Computed values

monoclinic ordered Mg$_{0.5}$Zn$_{0.5}$O [Cm, #8], Cm site ordering, fraction of unlike pairs = 44% by WC -> energy per atom referenced to the Cm-ordered phase with 56% unlike pairs 1.701 meV atom⁻¹